* OsSbS (space group P21/c), (100) surface, ending in Sb over Os: DFT (r2SCAN) Δz of surface Sb (positive away from the slab center) 0.00 Å